DFT results

acac adsorbed on Ru(10-15), acac: acetylacetonate by r²SCAN+rVV10//rev-vdW-DF2 (remark: the same calculation in rev-vdW-DF2 missed its lab check) => ΔE_form with CH4, H2O and H2 gases as the energy reference 3.26 eV
surface-bound AlH(acac) on Ir(111), acac: acetylacetonate by RPBE//rev-vdW-DF2 (remark: the same calculation in rev-vdW-DF2 missed its lab check) => energy of formation from Al(s), CH4(g), H2O(g) and H2(g) 2.86 eV
a-In-Ga-Zn-O (In:Ga:Zn = 2:1:1) containing an Cl_i defect, form at this site for q = -1: chloride ion, bonds: Cl–In 2.58 Å and Cl–In 2.65 Å, E_C − E_F = 0 eV, reference: ½Cl2 by HSE06 (relaxed in HSE06) (remark: a learned potential made the glass; not checked against measurements; one site in one model) => formation energy at charge -1 -1.65 eV
CH3CH2CH2CH adsorbed on Si-terminated HfSi(210) (axes b < c < a) by RPBE//rev-vdW-DF2 (remark: the same calculation in rev-vdW-DF2 missed its lab check) => formation energy referenced to gas-phase CH4 and H2 3.45 eV
interstitial Cl in amorphous In-Ga-Zn oxide (In:Ga:Zn = 4:2:3), at a site where it rests at charge -1 as a chloride ion, with Cl bonded to Zn at 2.39 Å, In at 2.78 Å, In at 2.82 Å, Fermi level at the conduction band minimum, against ½Cl2 by DD-PBE0 (remark: a learned potential made the glass; not checked against measurements; one site in one model) => formation energy at charge -1 -1.70 eV
Ti(HF)(NH)F on N/Ti-terminated TiN(100) by RPBE//rev-vdW-DF2 (remark: the same calculation in rev-vdW-DF2 missed its lab check; some starts fell apart, so it may be short-lived) => energy of formation from Ti(s), HF(g), NH3(g) and H2(g) -1.85 eV
O vacancy near the SiO2/polar-GaN interfaces, interface 1, GaN (0001) (Ga face)/amorphous SiO2, d = 2.5 Å into the SiO2, site bonded to 2 Si atoms, Fermi level at the VBM of GaN, against O2 molecules by HSE06 (remark: one site in one model; not checked against measurements) => formation energy of the defect with charge q = +1 4.35 eV, formation energy of the defect with charge q = 0 5.18 eV
Al(CH3)2BrCl on Al/Sc-terminated Al3Sc(111) by RPBE//rev-vdW-DF2 (remark: the same calculation in rev-vdW-DF2 missed its lab check) => ΔE_form, energy zero set by solid Al and HBr, CH4, HCl and H2 gases -1.47 eV
F on O's site in amorphous InGaZnO4 (cooled at 3 K/ps), at an O site originally bonded to Ga at 1.87 Å, Zn at 2.06 Å, In at 2.12 Å, Fermi level at the conduction band minimum, against ½F2 and ½O2 by DD-PBE0 (remark: a learned potential made the glass; not checked against measurements; one site in one model; includes a lasting rearrangement of the glass) => formation energy at charge +1 -0.76 eV
TiCpCl2 adsorbed on Al-terminated Al3Ti(110) by rev-vdW-DF2 (remark: this method missed its lab check) => energy of formation from Ti(s), CH4(g), HCl(g) and H2(g) 0.77 eV
CN adsorbed on Al-terminated θ-CuAl2(001) by optB88-vdW//rev-vdW-DF2 (remark: the same calculation in rev-vdW-DF2 missed its lab check; the surface itself rearranges) => ΔE_form with CH4, NH3 and H2 gases as the energy reference 1.91 eV
a-In-Ga-Zn-O (In:Ga:Zn = 1:4:1) containing an O_i defect, at a site where it rests at charge 0 as a peroxide ion, with O bonded to Ga at 1.96 Å, In at 2.28 Å, and O bonded to Ga at 1.97 Å, Ga at 2.11 Å, Fermi level at the conduction band minimum, against ½O2 by DD-PBE0 (remark: a learned potential made the glass; not checked against measurements, and a related check on crystals missed; a single hole may be bound too weakly; one site in one model) => formation energy at charge -1 -0.07 eV
Mo((CH3)3CN)N adsorbed on Mo/N-terminated β-Mo2N(001) by rev-vdW-DF2 (remark: this method missed its lab check; the program warned about an electronic state) => energy of formation from Mo(s), CH4(g), NH3(g) and H2(g) 2.27 eV
interstitial Cl in non-crystalline Ga-Zn oxide of metal ratio Ga:Zn = 1:1, site that at charge -1 holds Cl as chloride bridging three Zn cations at 2.39, 2.46 and 2.75 Å, Fermi energy at the conduction band bottom, half of one Cl2 molecule as reference by HISS (remark: a learned potential made the glass; not checked against measurements; one site in one model) => formation energy at charge -1 -1.19 eV
CoCp adsorbed on Si-terminated CoSi2(111) by r²SCAN+rVV10//rev-vdW-DF2 (remark: the same calculation in rev-vdW-DF2 missed its lab check) => formation energy (reference species: Co(s), CH4(g), H2(g)) 4.70 eV
an O vacancy near the interface of orthorhombic Hf0.5Zr0.5O2(100) on amorphous SiO2, 4.4 Å into the amorphous SiO2 from interface 1, at a site bonded to 2 Si, Fermi level at the VBM of orthorhombic Hf0.5Zr0.5O2, against O2 molecules by HISS (remark: one site in one model; not checked against measurements) => formation energy of the defect with charge q = +1 1.32 eV, formation energy of the defect with charge q = 0 6.31 eV
Al(N(CH3)2)Cp adsorbed on Al-terminated γ-TiAl(110) by rev-vdW-DF2 (remark: this method missed its lab check) => energy of formation from Al(s), CH4(g), NH3(g) and H2(g) 5.33 eV
interstitial Cl in non-crystalline In-Ga oxide of metal ratio In:Ga = 1:5, vs. ½Cl2, Fermi level set to the CB edge, relaxed site structure for q = -1: twofold-coordinated chloride, r(Cl–In) = 2.54 Å and r(Cl–Ga) = 2.66 Å by HSE06 (remark: a learned potential made the glass; not checked against measurements; one site in one model) => formation energy at charge -1 -0.65 eV
interstitial O in non-crystalline In-Zn oxide of metal ratio In:Zn = 1:2, at a site where it rests at charge 0 as a peroxide ion, with O bonded to Zn at 1.94 Å, In at 2.29 Å, In at 2.55 Å, and O bonded to Zn at 1.99 Å, In at 2.18 Å, Fermi level at the conduction band minimum, against ½O2 by HSE06 (relaxed in HSE06) (remark: a learned potential made the glass; not checked against measurements, and a related check on crystals missed; one site in one model) => formation energy at charge 0 0.95 eV, formation energy at charge -2 -1.36 eV
Rh(CH2CHCH2)2(CH2CHCH) adsorbed at the Si-terminated (011) face of MnP-structured RhSi, with axes b < a < c by r²SCAN+rVV10//rev-vdW-DF2 (remark: the same calculation in rev-vdW-DF2 missed its lab check) => formation energy (reference species: Rh(s), CH4(g), H2(g)) 8.75 eV
interstitial H near the interface of amorphous Al2O3 on amorphous InGa3Zn2O8, 1.9 Å into the amorphous Al2O3 from interface 1, bonded to 1 O at charge +1, bonded to 1 Ga at charge -1, Fermi level at the VBM of amorphous InGa3Zn2O8, against H2 molecules by HISS (remark: one site in one model; its depth differs with its charge; not checked against measurements) => formation energy of the defect with charge q = -1 4.55 eV
CH3NCH adsorbed on the (110) facet of Al3Ta with Al as the terminating layer by optB88-vdW//rev-vdW-DF2 (remark: the same calculation in rev-vdW-DF2 missed its lab check) => ΔE_form with CH4, NH3 and H2 gases as the energy reference 1.93 eV
CH3N(CH2)CHCHN(CH2)CH3 adsorbed on δ-Ni2Si(100) (b < a < c setting) with Ni termination by RPBE//rev-vdW-DF2 (remark: the same calculation in rev-vdW-DF2 missed its lab check) => ΔE_form with CH4, NH3 and H2 gases as the energy reference 8.09 eV
hydrogen interstitial near the interface of nitrided SiO2 on polar 4H-SiC surfaces, 1.2 Å into the amorphous SiO2 from interface 2, the C face, (000-1), of 4H-SiC against nitrided SiO2, bonded to 1 N at charge +1, bonded to 1 O at charge -1, Fermi level at the VBM of 4H-SiC, against H2 molecules by HISS (remark: one site in one model; the H stays a proton, with its electrons on the stack's own atoms; not checked against measurements) => formation energy of the defect with charge q = 0 0.70 eV, formation energy of the defect with charge q = -1 2.98 eV